DFT results

[LAK] RhHg2 (P4/mmm), r2SCAN-optimized geometry: areal ballistic conductance for transport normal to the (001) plane = 0.484 ×10¹⁵ S/m², areal ballistic conductance for transport normal to the (100) plane = 0.436 ×10¹⁵ S/m², areal ballistic conductance for transport normal to the (110) plane = 0.550 ×10¹⁵ S/m², areal ballistic conductance for transport normal to the (101) plane = 0.440 ×10¹⁵ S/m², areal ballistic conductance for transport normal to the (111) plane = 0.420 ×10¹⁵ S/m²